r2SCAN with HSE06's shift gives a-Te50Sb27Se23 (remark: a learned potential made the glass) a refractive index at 1550 nm of 4.582.